Computed values

Within HSE06, Rh_Hf in m-hafnia (charge 0, spin 1/2, about C1 symmetry, nucleus: O with 1 Rh at 1.91 Å and 2 Hf at 2.09 to 2.16 Å, 1.91 Å from the atom with the most spin) is found to have an isotropic ¹⁷O hyperfine coupling a of -7.54 MHz, an axial ¹⁷O hyperfine coupling b (A∥ = a + 2b) of -18.6 MHz, a quadrupole coupling eQVzz/h of ¹⁷O of -6.03 MHz, a field-gradient asymmetry η of 0.63, a net spin on the atom (in its Voronoi cell) of 0.098 electrons and a net s spin on the atom (in its PAW sphere) of 0.001 electrons.